First-principles data

At the r2SCAN+rVV10 level, Si67C33 glass (mass density 2.203 g cm⁻³) (remark: a learned potential made the glass) shows an E of 124.128 GPa, a mean nearest-neighbour bond distance of 2.083 Å, a per-atom formation energy of 0.352 eV/atom and a mean normal stress (positive in compression) of -5.342 GPa. According to r2SCAN+rVV10, 79SnO2-13SiO2-8ZnO glass (mol%) (remark: a learned potential made the glass) has a constant-volume specific heat (harmonic approximation, 100 K) of 0.165 J/g·K, a constant-volume specific heat (harmonic approximation, 150 K) of 0.247 J/g·K, a constant-volume specific heat (harmonic approximation, 200 K) of 0.312 J/g·K, a constant-volume specific heat (harmonic approximation, 250 K) of 0.362 J/g·K, a constant-volume specific heat (harmonic approximation, 300 K) of 0.400 J/g·K and a constant-volume specific heat (harmonic approximation, 400 K) of 0.450 J/g·K. At the r2SCAN+rVV10 level, amorphous In66Zn16Ga11Sn7 oxide (remark: a learned potential made the glass) shows an average Born effective charge of Ga of 2.93 e, an average Born effective charge of In of 3.25 e, an average Born effective charge of O of -2.13 e, an average Born effective charge of Sn of 3.95 e and an average Born effective charge of Zn of 2.17 e. At the r2SCAN+rVV10 level, amorphous As46Ge20Se34 (remark: a learned potential made the glass; its conductivities tend to be high) shows a minimum thermal conductivity κ_min at room temperature from the Cahill model of 0.33 W/(m K), a Cahill–Pohl κ_min(T → ∞) of 0.33 W/(m K), a longitudinal sound speed cL of 2.59 km s⁻¹ and a transverse sound velocity of 1.44 km s⁻¹. According to r2SCAN with HSE06's shift, 72.4Ta2O5-27.6TeO2 glass (mol%) (remark: a learned potential made the glass) has a theoretical Tauc gap of 4.299 eV and a refractive index n at λ = 633 nm of 2.123. According to r2SCAN+rVV10, amorphous Se (remark: a learned potential made the glass) has a constant-volume specific heat (harmonic approximation, 100 K) of 0.231 J/g·K, a constant-volume specific heat (harmonic approximation, 150 K) of 0.269 J/g·K, a constant-volume specific heat (harmonic approximation, 200 K) of 0.287 J/g·K, a constant-volume specific heat (harmonic approximation, 250 K) of 0.296 J/g·K, a constant-volume specific heat (harmonic approximation, 300 K) of 0.302 J/g·K and a constant-volume specific heat (harmonic approximation, 400 K) of 0.308 J/g·K. At the r2SCAN+rVV10 level, 81SnO2-16.4GeO2-2.6Ga2O3 glass (mol%) (remark: a learned potential made the glass) shows a constant-volume specific heat (harmonic approximation, 100 K) of 0.161 J/g·K, a constant-volume specific heat (harmonic approximation, 150 K) of 0.243 J/g·K, a constant-volume specific heat (harmonic approximation, 200 K) of 0.307 J/g·K, a constant-volume specific heat (harmonic approximation, 250 K) of 0.356 J/g·K, a constant-volume specific heat (harmonic approximation, 300 K) of 0.392 J/g·K and a constant-volume specific heat (harmonic approximation, 400 K) of 0.440 J/g·K. At the r2SCAN+rVV10 level, As49Te40Se11 glass (remark: a learned potential made the glass; this method failed its lab check; its conductivities tend to be low) shows a κAF at 600 K of 0.137 W/(m K).